DFT results

revTPSS gives the (11-20) face of AsP (space group R3m) (5.4 Å thick layer) an ionization energy of 4.98 eV.
hybrid DFT (HSE06) predicts that the (110) face of CsCl-type rubidium iodide (space group Pm-3m) (12.3 Å thick layer) has an ionization energy of 5.63 eV. Experiment gives RbI (Fm-3m) an ionisation energy of 7.12 eV (photoelectric threshold).
r²SCAN+D3(BJ) predicts that a freestanding sheet of β-indium(II) selenide (3 layers thick) has an ionization energy of 5.79 eV.
DFT (r2SCAN) predicts that the (11-20) face of hexagonal molybdenum monophosphide (4.8 Å thick layer) has a near-Fermi-level density of states (DOS, window half-width ≈ 0.2 eV) of 0.348 states/eV per atom.
optB88-vdW gives the (110) face of B2 ruthenium monosilicide (10.2 Å thick layer) a near-Fermi-level density of states (DOS, window half-width ≈ 0.2 eV) of 0.369 states/eV per atom.
DFT (PBE) gives Ga substituting for Cd in CdCr2S4 (space group I41/amd) (1 in 4) (remark: doubtful: the moment doesn't fit the electron count, so bands are partly filled on this k-mesh) a total spin moment per cell of 23.53 μB and a largest single-site spin moment (m_max) of 2.899 μB.
MACE-MPA-0 (machine-learned potential) gives Pb_In in a sheet of InGaSSe (1 of 9 replaced) a substitution energy E_sub of 1.06 eV.
DFT (PBEsol) predicts that InAs (space group Pa-3) has a unit cell dimension a of 7.423 angstrom.
MEAM (force field) gives the (11-20) surface of TiAl (space group P-6m2) (10.0 Å film) a surface formation energy of 1.79 J/m2.
DFT (PBE) predicts that a (001) thin film of Au4Ag (roughly 7 Å in thickness, corresponding to a {110} face of the cubic parent) has a near-Fermi-level density of states (DOS, window half-width ≈ 0.2 eV) of 0.274 states/eV per atom.
DFT (PBEsol) gives WGeSi (space group Cm) a minimum interatomic distance of 2.578 angstrom.
r²SCAN+D3(BJ) predicts that a freestanding sheet of copper tungsten sulfide (space group P-42m) (2 layers thick) has an E_vac − E_CBM of 4.16 eV.